Computed values

freestanding (101)-oriented tetragonal HfO2 (P42/nmc) thin film with a thickness of 6 cation layers, indexed on a 3.6 × 3.6 × 5.2 Å cell, bare, doped with 1 La for Hf and 1 F for O per 45 Å² cell, dopants in the outermost cation layer by PBEsol on r2SCAN+rVV10 geometries (remark: not checked against measurements; the doped film is only metastable) => solution energy (taking up hexagonal La2O3 and HF and giving off monoclinic HfO2 and H2O) -2.750 eV per La, doping-induced change in the vacuum level difference (dopant-side surface minus opposite surface) -0.48 eV